At the r²SCAN level, Ru on Ti's site in amorphous Ti42Si8N50 (mean over sites) (remark: not checked against measurements; a learned potential made the glass; some hops don't start from their lowest state; some hops differ from the host atom's; sites were chosen for an easy hop of the host's atom) shows a binding energy with an adjacent titanium vacancy, positive when binding is favorable of 0.05 eV.
According to PBEsol on r2SCAN geometries, an Be atom occupying an Ti site in amorphous Ti38B25N37 (mean of the per-site values) (remark: not checked against measurements; a learned potential made the glass; some hops differ from the host atom's; only 2 sites gave a value; sites were chosen for an easy hop of the host's atom) has a binding energy with an adjacent titanium vacancy, positive when binding is favorable of 0.14 eV and an activation energy offset from titanium self-diffusion by vacancy hopping (migration energy difference minus vacancy binding energy) of -0.75 eV.
According to r²SCAN, an Ga atom occupying an Ti site in amorphous Ru50Ti50 (mean of the per-site values) (remark: not checked against measurements; a learned potential made the glass; only 1 site gave a value; sites were chosen for an easy hop of the host's atom) has a binding energy with an adjacent titanium vacancy, positive when binding is favorable of 0.12 eV and an Em into a neighbouring V_Ti of 1.04 eV.